We ran ωB97M-V//ωB97X-D3(BJ) on the reaction SO2Cl(g) + e⁻ → SO2(g) + Cl⁻(g) (remark: not checked against measurements) and found that its thermochemical threshold energy at 0 K is -3.16 eV. We ran PBE0-D3(BJ)//ωB97X-D3(BJ) on the PbO⁻ + O dissociation channel of electron attachment to an isolated PbO2 molecule (remark: not checked against measurements) and found that its thermochemical threshold energy at 0 K is 0.79 eV. When the reaction SiCl2(AsH3)(g) + e⁻ → SiCl(AsH3)(g) + Cl⁻(g) is calculated with CCSD(T)//ωB97X-D3(BJ) (remark: not checked against measurements), the thermochemical threshold energy at 0 K is 0.64 eV. When the dissociative (e,2e) ionization of gas-phase SiH(SiH3)2 to SiH3⁺ and neutral SiH3SiH is calculated with ωB97M-V//ωB97X-D3(BJ) (remark: not checked against measurements), the thermochemical threshold energy at 0 K is 10.43 eV. When the gas-phase dissociative electron attachment e⁻ + HfMe3 → HfMe2 + CH3⁻ is calculated with PBE0-D3(BJ)//ωB97X-D3(BJ) (remark: not checked against measurements; the spin-orbit correction may lower a closed shell slightly too much), the thermochemical threshold energy at 0 K is 3.21 eV. When the gas-phase dissociative ionization e⁻ + AlMe2(nPr) → AlMe(nPr)⁺ + CH3 + 2 e⁻ is calculated with r2SCAN-D4//ωB97X-D3(BJ) (remark: not checked against measurements), the thermochemical threshold energy at 0 K is 9.22 eV. We ran PBE0-D3(BJ)//ωB97X-D3(BJ) on the gas-phase dissociative ionization e⁻ + Ti(NH2) → Ti⁺ + NH2 + 2 e⁻ (remark: not checked against measurements) and found that its thermochemical threshold energy at 0 K is 10.05 eV. When the gas-phase dissociative electron attachment e⁻ + MoCp2Me2 → MoCp2Me⁻ + CH3 is calculated with PBE0-D3(BJ)//ωB97X-D3(BJ) (remark: not checked against measurements), the thermochemical threshold energy at 0 K is 1.12 eV. We ran r2SCAN-D4//ωB97X-D3(BJ) on the Fe(CO)4⁻ + Br dissociation channel of electron attachment to an isolated FeBr(CO)4 molecule (remark: not checked against measurements) and found that its thermochemical threshold energy at 0 K is 0.08 eV. When Y(NH2)(g) + e⁻ → Y(g) + NH2⁻(g) is calculated with r2SCAN-D4//ωB97X-D3(BJ) (remark: not checked against measurements; an atom's spin-orbit lowering may be too small), the thermochemical threshold energy at 0 K is 3.38 eV. When SiFClBr⁺ formation from gas-phase SiFClBr2 (e⁻ + SiFClBr2 → SiFClBr⁺ + Br + 2e⁻) is calculated with r2SCAN-D4//ωB97X-D3(BJ) (remark: not checked against measurements), the thermochemical threshold energy at 0 K is 12.04 eV. We ran B2GP-PLYP-D3(BJ)//ωB97X-D3(BJ) on the gas-phase ion-pair formation e⁻ + AgCl(N2) → Ag(N2)⁺ + Cl⁻ + e⁻ (remark: not checked against measurements) and found that its thermochemical threshold energy at 0 K is 7.06 eV.